Formula & Symmetry & Case & Theory & Result \\
\hline
Ni5Pt2Cu2 & C2/m & - & r2SCAN & V_zz at the Pt nucleus 6.43 ×10²¹ V/m²; EFG asymmetry (Pt) 0.25 \\
BaCaAlF7 & P2/c & electrons & HSE06 + SOC & Seebeck coefficient (1e+18 cm⁻³ doping, 300 K) -410 μV/K; Seebeck coefficient (1e+19 cm⁻³ doping, 300 K) -218 μV/K; Seebeck coefficient (1e+20 cm⁻³ doping, 300 K) -71 μV/K \\